Computed values

When BaScHO2 in P4/mmm is calculated with r2SCAN+rVV10, the change of the mean refractive index with pressure is 2.20 10⁻³ per GPa, the largest stress-optic coefficient is 2.89 per TPa, the largest acousto-optic figure of merit for longitudinal sound is 0.84 10⁻¹⁵ s³/kg and the largest Brillouin figure n⁷p²/ρv is 65.0 10⁻⁹ m² s/kg.
When In2SiF6 in Fm-3m is calculated with r2SCAN, the change of the mean refractive index with pressure is 27.31 10⁻³ per GPa, the largest stress-optic coefficient is 48.61 per TPa, the largest acousto-optic figure of merit for longitudinal sound is 46.67 10⁻¹⁵ s³/kg and the largest Brillouin figure n⁷p²/ρv is 341.9 10⁻⁹ m² s/kg.
We ran r2SCAN+rVV10 on double perovskite Ba2ScNbO6 in Fm-3m and found that its change of the mean refractive index with pressure is 0.39 10⁻³ per GPa, its largest stress-optic coefficient is 2.64 per TPa, its largest acousto-optic figure of merit for longitudinal sound is 0.30 10⁻¹⁵ s³/kg and its largest Brillouin figure n⁷p²/ρv is 29.3 10⁻⁹ m² s/kg.
We ran r2SCAN+rVV10 on silver metaphosphate (AgPO3) in P2_1/c and found that its change of the mean refractive index with pressure is 13.71 10⁻³ per GPa, its largest stress-optic coefficient is 9.2 per TPa, its largest acousto-optic figure of merit for longitudinal sound is 10.39 10⁻¹⁵ s³/kg and its largest Brillouin figure n⁷p²/ρv is 198 10⁻⁹ m² s/kg.
When BaAl2TeBr6 in P1 is calculated with r2SCAN+rVV10, the change of the mean refractive index with pressure is 70.18 10⁻³ per GPa and the largest Brillouin figure n⁷p²/ρv is 629.9 10⁻⁹ m² s/kg.